First-principles data

| compound | theory | remark | Gibbs free energy of the products relative to the reactants at 300 °C and 1 bar [kJ mol⁻¹] | Gibbs free energy of the products relative to the reactants at 400 °C and 1 bar [kJ mol⁻¹] |
|---|---|---|---|---|
| formation of RhHCl2(PF3) from RhCl(PF3) and HCl by gas-phase oxidative addition | ωB97M-V//ωB97X-D3(BJ) | this method missed its lab check on transition metals' reaction enthalpies | -19.3 | -4.2 |